## GaBNP [P3m1], +1.2% biaxial strain in the (0001) plane
AM05 results
theoretical lowest direct bandgap: 0.434 eV

## Ba2NH [R-3m]
HSE06@PBE results
theoretical lowest direct bandgap: 2.341 eV

## Zn2SSe [P-4m2], -2% biaxial strain in the (001) plane
r2SCANh results
theoretical lowest direct bandgap: 2.898 eV

## tetragonal rutile SnO2, -0.75% biaxial strain in the (001) plane
HSE results
theoretical lowest direct bandgap: 2.705 eV
measured: unstrained SnO2 (P42/mnm): band gap = 3.47 eV (298 K)

## half-Heusler TiPtGe
PBEsol0 results
theoretical lowest direct bandgap: 3.382 eV

## rhombohedral BaTiO3 [R3m], +3% uniaxial strain along [0001], other dimensions held
HSE results
theoretical lowest direct bandgap: 4.389 eV
measured: unstrained BaTiO3 (tetragonal, P4mm): smallest direct gap = 3.05 eV (single crystal, 298 K, from k^2 extrapolation, optical absorption edge)

## CdZnS2 [P-4m2]
RPBE results
theoretical lowest direct bandgap: 1.427 eV

## B1 CaO
GLLB-SC results
theoretical lowest direct bandgap: 7.596 eV
measured: smallest direct gap = 6.88 eV (NaCl type, single crystal, 2 K, direct gap at X point)

## SrB2SnO6 [R-3], on the lattice of CaB2SnO6
GGA-PBE results
theoretical lowest direct bandgap: 4.731 eV

## GaAlN2 [R-3m]
GGA-PBE results
theoretical lowest direct bandgap: 2.857 eV

## Al2PAs [R3m]
DFT-LDA results
theoretical lowest direct bandgap: 2.091 eV

## 2H-Si, +1% uniaxial strain along [11-20]
GW (G₀W₀@PBE) results
theoretical lowest direct bandgap: 1.520 eV
measured: unstrained Si (Fd-3m): smallest direct gap = 3.37 eV (0 K, at Gamma point)